When Th₂GeON (I-4m2) is calculated with r²SCAN, the cell volume per atom is 20.5 Å^3/atom.
When NbICl₄ (I4) is calculated with r²SCAN+rVV10, the cell volume per atom is 32.0 Å^3/atom.
When AlNaSiS₄ (I-4) is calculated with DFT-LDA, the cell volume per atom is 21.1 Å^3/atom.
We ran r²SCAN on V₂AlCoO₈ (Cm) and found that its cell volume per atom is 10.6 Å^3/atom.